Simulation summary

1. Bi4InSe7 in P-3m1, trigonal: PBEsol+SOC a-axis plasma energy 2.1 eV, c-axis plasma frequency 1.4 eV
2. Ba2Zn2As2O in C2/m, monoclinic, 300 K: r2SCAN Λ_median of heat-carrying phonons 23 nm, median v_g of heat-carrying phonons 2.1 km/s, median lifetime of heat-carrying phonons 9.6 ps
3. Ge in P4_32_12, tetragonal: r2SCAN frequency of the strongest IR mode 137 cm-1, infrared intensity I_IR of the strongest IR-active phonon 7.63 km/mol, sum of infrared (IR) band intensities 14.0 km/mol, maximum polar-mode LO frequency ω_LO 274 cm-1 [experiment: Ge (Fd-3m): zone-centre LO phonon 300 cm⁻¹ (298 K, Raman)]
4. SrSn2F6 in C2/c, monoclinic, p-type transport: r²SCAN+SOC peak thermoelectric power factor per relaxation time at room temperature 14 ×10¹⁰ W/(m K² s), peak thermoelectric power factor per relaxation time at 600 K 18 ×10¹⁰ W/(m K² s), peak thermoelectric power factor per relaxation time at 900 K 20 ×10¹⁰ W/(m K² s)